Computed values

Compound, System, Functional, E_vac − E_VBM [eV]
SnPtSe4, "atomically thin sheet, on the lattice of SnPtS4", LDA, 5.27
WSe2, sheet, PBE+rVV10L, 5.13